First-principles data

DFT (PBE) predicts that ordered AlP0.5As0.5 (space group P3m1) (+3.6% biaxial strain in the (0001) plane) has a lowest optical phonon at the zone centre (negative if imaginary) of 89.17 cm⁻¹. SevenNet-0 (machine-learned potential) gives WTa3Si2Ge2 (space group Pm) (remark: doubtful: it relaxed to a cell whose proportions differ from the given one's by over 8%) a lowest optical phonon at the zone centre (negative if imaginary) of 70.29 cm⁻¹. MACE-MPA-0 (machine-learned potential) predicts that ordered Ta0.5Nb0.5C (space group R-3m) (+2.25% uniaxial strain along [0001]) has a lowest optical phonon at the zone centre (negative if imaginary) of 89.47 cm⁻¹. MACE-MPA-0 (machine-learned potential) predicts that TiNbN2 (space group C2/m) has a lowest optical phonon at the zone centre (negative if imaginary) of 88.44 cm⁻¹. MACE-MPA-0 (machine-learned potential) gives ordered W0.75Mo0.25HfSi2 (space group Pm) (remark: doubtful: it relaxed to a cell whose proportions differ from the given one's by over 8%) a lowest optical phonon at the zone centre (negative if imaginary) of 66.54 cm⁻¹. PET-MAD-S 1.6 (machine-learned potential) predicts that In2BAsSb2 (space group Pm) has a lowest optical phonon at the zone centre (negative if imaginary) of 37.14 cm⁻¹. PET-MAD-S 1.6 (machine-learned potential) gives Cr3TaCN3 (space group P3m1) (+1.6% uniaxial strain along [0001]) a lowest optical phonon at the zone centre (negative if imaginary) of 135.2 cm⁻¹. PBE+D3(BJ) gives AlPS4 (space group P-42c) (+1% biaxial strain in the (001) plane) a lowest optical phonon at the zone centre (negative if imaginary) of 69.90 cm⁻¹. DFT (PBEsol) gives PdTe2 (space group P-3m1) a lowest optical phonon at the zone centre (negative if imaginary) of 74.84 cm⁻¹. DFT (PBE) predicts that TaNbGe (space group P3m1) has a lowest optical phonon at the zone centre (negative if imaginary) of 127.0 cm⁻¹. PET-MAD-S 1.6 (machine-learned potential) predicts that ordered Zn0.5Cd0.5Sc2Se4 (space group C2) has a lowest optical phonon at the zone centre (negative if imaginary) of 31.03 cm⁻¹. DFT (r2SCAN) predicts that ordered InGa0.5Al0.5O3 (space group P-6m2) (at 2 GPa) has a lowest optical phonon at the zone centre (negative if imaginary) of 92.40 cm⁻¹.